trimethylchlorosilane (TMCS) adsorbed on clean Ni(111), molecular adsorption, coverage 1.20 nm⁻²; r²SCAN+rVV10; shortest bond from adsorbate Cl to surface Ni: 2.46 Å; largest change in Si-Cl bond length on adsorption: 0.051 Å
SiCl3I on δ-Ni2Si(100), Ni-terminated, in the b < a < c axis setting; rev-vdW-DF2; shortest Cl–Ni bond length between adsorbate and surface: 2.31 Å; shortest I–Ni bond length between adsorbate and surface: 2.52 Å; longest intra-adsorbate Cl-Si bond length: 2.09 Å; Si–I bond distance in the adsorbate: 2.48 Å